Simulation summary

- ZB gallium arsenide, Hf-on-Ga substitution: DFT-HSE06 (remark: this method missed its lab check) most positive thermodynamically stable charge state 1 e, lowest value of q among the stable charge states 0.00 e
- ordered Hf₀.₅Zr₀.₅O₂ (Cmmm, no. 65), As-on-Zr substitution: DD-RSH-CAM (remark: this method missed its lab check) most positive thermodynamically stable charge state 1 e, lowest value of q among the stable charge states -1 e
- diamond cubic Si (Fd-3m), N on Si's site: DD-RSH-CAM (remark: this method missed its lab check) most positive thermodynamically stable charge state 1 e, lowest value of q among the stable charge states -1 e
- α-Ga2O3 (R-3c), Hf on Ga's site: DD-RSH-CAM (remark: a further charge may be stable; this method missed its lab check) most positive thermodynamically stable charge state 1 e, lowest value of q among the stable charge states 0.00 e
- wurtzite InN (P63mc), interstitial Mg: r2SCAN with HSE06 band edges (remark: a further charge may be stable; a lower state may be missing; this method missed its lab check) most positive thermodynamically stable charge state 2 e, lowest value of q among the stable charge states 0.00 e
- indium antimonide-I, Cu in an interstitial position: DD-RSH-CAM (remark: a lower state may be missing; this method missed its lab check) most positive thermodynamically stable charge state 1 e, lowest value of q among the stable charge states 0.00 e
- cristobalite-like germanium diselenide (I-42d, no. 122), P-on-Ge substitution: DD-RSH-CAM (remark: a further charge may be stable; this method missed its lab check) most positive thermodynamically stable charge state 1 e, lowest value of q among the stable charge states -1 e
- hexagonal gallium nitride, Ge-on-Ga substitution: DD-RSH-CAM (remark: this method missed its lab check) most positive thermodynamically stable charge state 1 e, lowest value of q among the stable charge states 0.00 e
- orthorhombic germanium selenide, As-on-Se substitution: DFT-HSE06 (remark: not checked against measurements) most positive thermodynamically stable charge state 0.00 e, lowest value of q among the stable charge states -1 e
- zinc-blende silicon carbide, La-on-Si substitution: DFT-HSE06 (remark: a charge may not be stable; a further charge may be stable; not checked against measurements) most positive thermodynamically stable charge state 1 e
- wurtzite CdS (P63mc), interstitial W: DFT-HSE06 (remark: a lower state may be missing; a further charge may be stable; this method missed its lab check) most positive thermodynamically stable charge state 3 e, lowest value of q among the stable charge states 0.00 e
- low quartz (silica), As-on-O substitution: DFT-HSE06 (remark: the carriers may be the host's own; a charge may not be stable; not checked against measurements) most positive thermodynamically stable charge state 4 e
- 2H-tungsten disulfide, Ga-on-W substitution: r2SCAN+rVV10 with HSE06 band edges (remark: a lower state may be missing; this method missed its lab check) most positive thermodynamically stable charge state 0.00 e
- hafnium silicate (I4₁/amd, no. 141), Cl-on-O substitution: DFT-HSE06 (remark: this method missed its lab check) most positive thermodynamically stable charge state 1 e, lowest value of q among the stable charge states -1 e
- α-quartz GeO2 (P3121), P on O's site: DD-RSH-CAM (remark: a further charge may be stable; this method missed its lab check) most positive thermodynamically stable charge state 5 e, lowest value of q among the stable charge states -1 e
- rhombohedral aluminum fluoride, Be-on-Al substitution: r2SCAN with HSE06 band edges (remark: a further charge may be stable; this method missed its lab check) most positive thermodynamically stable charge state 0.00 e, lowest value of q among the stable charge states -1 e